{"compound": "V2BaSb2", "space_group": "I4/mmm, #139", "system": "spin polarization neglected", "method": "r2SCAN+rVV10", "energy of formation [eV per atom]": -0.44}
{"compound": "PbF4", "space_group": "I41/a, #88", "method": "HSE", "calculated least direct gap [eV]": 3.70}
{"compound": "BaCsBr3", "space_group": "R-3, #148", "method": "HSEsol", "calculated band gap [eV]": 5.68}
{"compound": "CdHg2Tl2Te4", "space_group": "C2/c, #15", "method": "r2SCAN+rVV10", "density [g/cm³]": 8.15, "cohesive energy [eV/atom]": 2.26}
{"compound": "double perovskite Sc2MnNiO6", "method": "r2SCAN+U", "energy of formation [eV per atom]": -2.78}
{"compound": "Li11Sr2N5", "space_group": "Cmmm", "method": "r²SCAN", "density [g/cm³]": 2.24, "energy above competing phases [meV/atom]": 9}
{"compound": "TmMg5Tl3", "space_group": "I4mm", "method": "r²SCAN", "density [g/cm³]": 7.10, "energy above competing phases [meV/atom]": 70, "states at Fermi level [per eV per atom]": 0.39}
{"compound": "PI5Cl3", "space_group": "P-1, #2", "method": "r2SCAN+D4", "density [g/cm³]": 3.51}
{"compound": "MgCu2Ba2S4", "space_group": "Fddd, #70", "method": "r2SCAN+rVV10", "energy of formation [eV per atom]": -1.14}
{"compound": "Co5Se4I2", "space_group": "P-3m1, #164", "method": "HSE", "calculated band gap [eV]": 0.00}
{"compound": "Ni2Mg3H12", "space_group": "P-4m2, #115", "method": "the learned potential PET-OMATPES, at its own relaxed structure and not DFT's", "volume, as a learned potential alone relaxes it [Å³ per atom]": 7.41, "formation energy, as a learned potential alone relaxes it [eV per atom]": -0.113, "energy above rivals, as a learned potential alone relaxes it [meV per atom]": 66}
{"compound": "NaMnH3", "space_group": "Pm-3m", "method": "r²SCAN", "energy of formation [eV per atom]": -0.14}
{"compound": "PtK2", "space_group": "Fm-3m, #225", "method": "r²SCAN", "volume [Å³ per atom]": 35.8}
{"compound": "Lu2NaPS2", "space_group": "R-3m, #166", "method": "HSE", "calculated band gap [eV]": 1.28}
{"compound": "KCuO", "space_group": "I41/amd", "method": "HSE", "calculated band gap [eV]": 2.50}
{"compound": "Co2Sr3O8", "space_group": "R-3m, #166", "method": "r2SCAN+U", "calculated band gap [eV]": 1.25}
{"compound": "SnInTlTe4", "space_group": "I-4, #82", "method": "HSE", "calculated least direct gap [eV]": 1.75}
{"compound": "BePd3Ni", "space_group": "P4mm, #99", "method": "r²SCAN", "remark": "the magnetic order is undecided", "largest atomic moment [μB]": 1.01, "magnetisation [T]": 0.00, "size of the spin polarisation at Fermi level [%]": 0.0, "lead of parallel spins over the best other order [meV per magnetic atom]": -0.4}
{"compound": "Nb2CuS4", "space_group": "Pmc21, #26", "method": "GGA-PBE", "energy of formation [eV per atom]": -0.99}
{"compound": "Cs2BeCo2Te4", "space_group": "P42/nnm", "method": "r2SCAN+rVV10", "net moment [μB per atom]": 0.00}
{"compound": "Ba2SrPb2O7", "space_group": "Pca21", "method": "r²SCAN", "electronic permittivity by r2SCAN": 5.25}
{"compound": "SrTl4Rb4O5", "space_group": "I4/mmm, #139", "method": "r2SCAN+rVV10", "volume [Å³ per atom]": 26.7}
{"compound": "ScZnRbF6", "space_group": "F-43m, #216", "method": "r²SCAN", "calculated band gap [eV]": 6.92}
{"compound": "MnNi6O7", "space_group": "R-3, #148", "method": "r2SCAN+U", "largest atomic moment [μB]": 4.18, "magnetisation [T]": 0.00, "lead of parallel spins over the best other order [meV per magnetic atom]": -98}